{"compound": "Mg3V2O8", "space_group": "Cmce", "system": "Ge substituting for Mg (site 1 of 2), 1 in 6", "method": "hybrid DFT (HSE06)", "remark": "doubtful: it includes the strain energy of another functional's geometry", "substitution energy [eV]": 4.95}
{"compound": "Pd9Au2Zn", "space_group": "P4/mmm", "system": "Cu substituting for Pd (site 1 of 4), 1 in 18", "method": "vdW-DF3-opt1", "remark": "doubtful: it includes the strain energy of another functional's geometry", "substitution energy [eV]": -0.12}
{"compound": "trigonal ZrSn₄S₇Se₃", "space_group": "P3m1", "system": "I_Se defect (site 1 of 3), 1 in 9", "method": "DFT (r2SCAN)", "remark": "doubtful: it includes the strain energy of another functional's geometry", "substitution energy [eV]": 0.48}
{"compound": "hexagonal Hf₅Si₃", "space_group": "P6₃/mcm", "system": "Ga_Si defect, 1 in 12", "method": "MS1", "remark": "doubtful: it includes the strain energy of another functional's geometry", "substitution energy [eV]": 0.38}
{"compound": "cubic Mn₂CoGa", "space_group": "F4̄3m", "system": "Cu_Co defect, 1 in 8", "method": "DFT (r2SCAN)", "substitution energy [eV]": 0.21}
{"compound": "benitoite-type BaSi₄O₉", "system": "Re_Si defect (4-fold site), 1 in 8", "method": "DFT-LDA", "remark": "doubtful: it includes the strain energy of another functional's geometry", "substitution energy [eV]": 6.77}
{"compound": "keatite (SiO2)", "space_group": "P43212", "system": "Se substituting for Si (site 1 of 2), 1 in 12", "method": "DFT (r2SCAN)", "substitution energy [eV]": 8.47}
{"compound": "TiAl3-type Pd3In", "space_group": "I4/mmm", "system": "Co substituting for Pd (site 1 of 2), 1 in 24", "method": "DFT (r2SCAN)", "substitution energy [eV]": 0.68}
{"compound": "orthorhombic La₂Pt₄CuSi₃", "space_group": "C222", "system": "Ru_Pt defect (site 1 of 3), 1 in 12", "method": "DFT (r2SCAN)", "substitution energy [eV]": 0.33}
{"compound": "chalcopyrite-type ZnSnSb₂", "system": "Hf_Zn defect, 1 in 8", "method": "r²SCAN+rVV10", "remark": "doubtful: it includes the strain energy of another functional's geometry", "substitution energy [eV]": 1.56}
{"compound": "monoclinic Ag₅InSn", "space_group": "C2/c", "system": "Al_In defect, 1 in 4", "method": "OFR2", "remark": "doubtful: it includes the strain energy of another functional's geometry", "substitution energy [eV]": -0.02}
{"compound": "tetragonal CuCo₂Te₄", "space_group": "I4₁/amd", "system": "Br_Te defect, 1 in 16", "method": "vdW-DF-cx", "remark": "doubtful: it includes the strain energy of another functional's geometry", "substitution energy [eV]": -0.25}
{"compound": "auricupride (AuCu₃)", "system": "Al_Cu defect, 1 in 24", "method": "hybrid DFT (HSE06)", "substitution energy [eV]": -0.72}
{"compound": "orthorhombic BaMgF₄", "space_group": "Cmc2₁", "system": "Cu_Mg defect, 1 in 4", "method": "DFT (PBEsol)", "substitution energy [eV]": 6.23}
{"compound": "hexagonal La₃MnAlS₇", "space_group": "P6₃", "system": "Y_La defect, 1 in 6", "method": "DFT (r2SCAN)", "remark": "not the ground state", "substitution energy [eV]": 0.52}
{"compound": "melilite-type Ba₂CuGe₂O₇", "system": "N_O defect (next to 2 Ge), 1 in 28", "method": "SevenNet-l3i5 (machine-learned potential)", "substitution energy [eV]": 4.18}